crystal & system & method & remark & result \\
\hline
reaction Rh(acac)(cod)* + O* → Rh(CH3C(O)CHC(CH2)O)(cod)* + OH* on Rh(111) & acac: acetylacetonate, cod: 1,5-cyclooctadiene & rev-vdW-DF2 & - & stretched C-H bond length in the TS geometry (bond breaking) 1.44 Å; hydrogen-oxygen distance in the activated complex (bond being formed) 1.18 Å; magnitude of the imaginary frequency at the transition state in the rigid-slab approximation 1158 1/cm; net Bader charge of the adsorbate at the transition state -0.87 e; zero-point energy correction to the forward activation energy -0.14 eV \\
bond scission of adsorbed CH$_{2}$C(C)O that gives CHC(C)O* and H* on molybdenum (321) & - & rev-vdW-DF2 & - & stretched C-H bond length in the TS geometry (bond breaking) 1.53 Å; magnitude of the imaginary frequency at the transition state in the rigid-slab approximation 1071 1/cm; net Bader charge of the adsorbate at the transition state -2.08 e; zero-point energy correction to the forward activation energy -0.15 eV \\
the reaction Ru(acac)3* → Ru(CH3C(O)CHC(CH2)O)(acac)2* + H* on Ru(10-15) & acac: acetylacetonate & rev-vdW-DF2 & - & stretched C-H bond length in the TS geometry (bond breaking) 1.48 Å; magnitude of the imaginary frequency at the transition state in the rigid-slab approximation 1013 1/cm; net Bader charge of the adsorbate at the transition state -1.40 e; zero-point energy correction to the forward activation energy -0.16 eV \\
the reaction CH3CH2C(O)CHCCHC* → CH3CH2C(O)CHCCC* + H* on Ir(211) & - & rev-vdW-DF2 & - & stretched C-H bond length in the TS geometry (bond breaking) 1.53 Å; magnitude of the imaginary frequency at the transition state in the rigid-slab approximation 941 1/cm; net Bader charge of the adsorbate at the transition state -0.78 e; zero-point energy correction to the forward activation energy -0.17 eV \\
the reaction CCCHCCHO* → CCCHCCO* + H* on Cu(111) & - & rev-vdW-DF2 & - & stretched C-H bond length in the TS geometry (bond breaking) 1.71 Å; magnitude of the imaginary frequency at the transition state in the rigid-slab approximation 682 1/cm; net Bader charge of the adsorbate at the transition state -1.14 e; zero-point energy correction to the forward activation energy -0.19 eV \\
dissociation of adsorbed CH$_{3}$CH(CH$_{3}$)NCCHNC(CH)CH$_{3}$ into adsorbed CH$_{3}$CH(CH$_{3}$)NCCHNC(C)CH$_{3}$ and H on the Al/Co-terminated CoAl(110) surface & - & rev-vdW-DF2 & - & stretched C-H bond length in the TS geometry (bond breaking) 1.54 Å; magnitude of the imaginary frequency at the transition state in the rigid-slab approximation 702 1/cm; net Bader charge of the adsorbate at the transition state -2.57 e; zero-point energy correction to the forward activation energy -0.15 eV \\
reaction Ru(dmbd)(CO)3* → Ru(CH3C(CH)C(CH2)CH3)(CO)3* + H* on Ru/Si-terminated CsCl-type RuSi(110) & dmbd: 2,3-dimethylbutadiene & rev-vdW-DF2 & the barrier may be too low, as DFT didn't follow the whole path & stretched C-H bond length in the TS geometry (bond breaking) 1.84 Å; magnitude of the imaginary frequency at the transition state in the rigid-slab approximation 455 1/cm; net Bader charge of the adsorbate at the transition state -0.23 e; zero-point energy correction to the forward activation energy -0.16 eV \\